1. C4H6Se2 in Fdd2: TM calculated smallest valence-to-conduction band gap at the same k-point 3.134 eV
2. Ba7Sb3N2 in I4/mmm, at 1.5 GPa: r2SCAN meta-GGA volume per atom 34.1 Å3/atom
3. Ba2Li2HfS5 in C2/m: r2SCAN meta-GGA G_Hill 27.63 GPa, VRH-averaged elastic modulus E 69.02 GPa, ν_VRH 0.249, vL (polycrystal) 4.306 km s⁻¹, vt (polycrystal) 2.489 km s⁻¹
4. Cd2SSe in P3m1: r2SCAN meta-GGA G_Hill 15.64 GPa, VRH-averaged elastic modulus E 42.94 GPa, C11 78.18 GPa, C12 47.81 GPa, C13 41.11 GPa
5. CoPt4Ni2Cu in P4mm: EAM (force field) volume per atom 12.7 Å3/atom
6. MgGeTeO6 in P312: DFT (PBEsol) volume per atom 10.9 Å3/atom
7. Hf6CoS2 in P-62m: HSE06 hybrid DFT electronic density of states near the Fermi level (within about 0.2 eV) 0.397 states/eV per atom
8. Cs4ZnCdSb2H2 in Pm, +0.5% [001] uniaxial strain: HSE06 hybrid DFT volume per atom 38.2 Å3/atom
9. Ta4Co7Ag in R-3m, -1% uniaxial strain along [1-100]: MACE-MPA-0 (machine-learned potential) strain energy Es 0.942 meV/atom, longitudinal stress in uniaxial tension (+) or compression (−) -2.274 GPa
10. SnGe3 in Imm2: r2SCAN+rVV10 volume per atom 25.4 Å3/atom
11. Nb5MoCo4 in P4/mmm, (001) plane strained biaxially by -1.5%, remaining dimensions unchanged: r2SCAN meta-GGA calculated band gap 0.00 eV
12. MnFe4Co4Ni in P4mm, -3% uniaxial strain along [110]: GAM calculated band gap 0.00 eV
13. MgCd3SeTe3 in P3m1: DFT-LDA calculated band gap 0.44 eV
14. MgAgCd2Te4 in Ama2, fixed MgAgZn2Te4 cell: HSE06 hybrid DFT calculated band gap 0.00 eV
15. Rh5Co in P-3m1, (0001) in-plane biaxial strain of +1%: DFT (PBEsol) strain energy Es 4.738 meV/atom, average in-plane stress (σxx + σyy)/2 (tensile > 0) 5.950 GPa
16. HfWO5 in C2/m, +0.5% uniaxial strain along [001]: r2SCAN meta-GGA (remark: doubtful) me* 1.32 m0